DFT results

| Crystal | Case | Functional | Remark | Quadrupole coupling C_Q of ⁷¹Ga [MHz] |
|---|---|---|---|---|
| a-InGaZnO4 (low density, 5.24 g/cc) | Ga atom (bonded to 4 O; 3.24 Å from the defect) at an O vacancy holding two H (charge 0; as two H on metals; the missing O was bonded to 1 In, 1 Ga and 1 Zn; nearest metals Ga at 1.7 Å, Zn at 1.8 Å, In at 2.7 Å, Zn at 2.8 Å and In at 3.5 Å) | HSE06 on r²SCAN geometries | such values missed their lab check; a learned potential made the glass; the sign means little, as η is near 1 | -12.2 |